Task: estimate the SG4 result for SrCa5SSe3Te2 in Cm, no. 8.
Answer: ΔH_mix relative to Ca6SSe3Te2 (C2/m) and Sr6SSe3Te2 (C2/m) 13.46 meV per atom